Crystal & Symmetry & Method & Computed smallest direct gap [eV] \\
\hline
YSeF (yttrium fluoroselenide) & P6$_{3}$/mmc, #194 & DFT-HSE06 & 3.59 \\
K$_{2}$VO$_{2}$(BO$_{3}$) & Pm, #6 & DFT-HSE06 & 3.17 \\
Y$_{2}$CO & R$\bar{3}$m, #166 & DFT-HSE06 & 0.62 \\
NbO$_{2}$(ClO$_{2}$) & P2$_{1}$, #4 & DFT-PBEsol & 1.86 \\